{"compound": "Y8SbP3Te4", "space_group": "R-3m, #166", "method": "r2SCAN+rVV10", "reflectance dip wavelength [nm]": 740, "reflectivity at the dip [%]": 20}
{"compound": "La3RhAl", "space_group": "C2/m, #12", "method": "r2SCAN", "enthalpy of formation [eV/atom]": -0.49}